| compound | symmetry | system | method | energy to form one oxygen vacancy in the most reducing (O-poor) limit, with the Fermi level at the centre of the band gap [eV] |
|---|---|---|---|---|
| 2H-CuScO$_2$ | P6$_3$/mmc, #194 | point defect V$_{\mathrm{O}}$ | the study of a defect (r2SCAN, against HSE06's band edges) | 4.07 |
| λ-Ta$_2$O$_5$ | - | point defect V$_{\mathrm{O}}$ | the study of a defect (r2SCAN, against HSE06's band edges) | -1.03 |
| LiInO$_2$ | I4$_1$/amd, #141 | point defect V$_{\mathrm{O}}$ | the study of a defect (r2SCAN, against HSE06's band edges) | -0.47 |
| wolframite-type ScTaO$_4$ | P2/c, #13 | point defect V$_{\mathrm{O}}$ | the study of a defect (r2SCAN, against HSE06's band edges) | 0.18 |
| Li$_4$UO$_5$ | I4/m, #87 | point defect V$_{\mathrm{O}}$ | the study of a defect (r2SCAN, against HSE06's band edges) | 0.55 |
| Hf$_2$ZrO$_6$ | P4$_2$/mnm, #136 | point defect V$_{\mathrm{O}}$ | the study of a defect (r2SCAN, against HSE06's band edges) | -0.13 |
| CaYScO$_4$ | Pnma, #62 | point defect V$_{\mathrm{O}}$ | the study of a defect (r2SCAN, against HSE06's band edges) | -2.04 |
| orthorhombic perovskite YGaO$_3$ | - | point defect V$_{\mathrm{O}}$ | the study of a defect (r2SCAN, against HSE06's band edges) | 0.97 |
| HfZr$_2$O$_6$ | P2$_1$/c, #14 | point defect V$_{\mathrm{O}}$ | the study of a defect (r2SCAN, against HSE06's band edges) | -1.13 |
| ThTi2O6 | C2/m | O vacancy | the study of a defect (r2SCAN, against HSE06's band edges) | -1.17 |
| La$_5$Nd$_3$O$_{12}$ | P3m1, #156 | point defect V$_{\mathrm{O}}$ | the study of a defect (r2SCAN, against HSE06's band edges) | -2.08 |